With PBEsol Born-Oppenheimer dynamics, we obtain for Cd knocked out of GaP at +0.8% strain a threshold displacement energy of 6.81 eV.
With VASP (LDA), we obtain for knock-on displacement of Hg in GaP at a strain of +1.5% a threshold displacement energy of 9.54 eV, a threshold electron energy Eth for atomic displacement of 563 keV, a Frenkel pair energy of 4.95 eV and a relaxation volume Ω_rel of the pair of -1.28 Å³.
With PBEsol Born-Oppenheimer dynamics, we obtain for knock-on displacement of Tl in GaAs at a strain of −0.25% a threshold displacement energy of 8.11 eV.
With VASP (LDA), we obtain for knock-on displacement of Cd in GaAs at a strain of −2.5% a threshold displacement energy of 9.10 eV, a threshold electron energy Eth for atomic displacement of 348 keV, a Frenkel pair energy of 3.38 eV and a return barrier of 0.470 eV.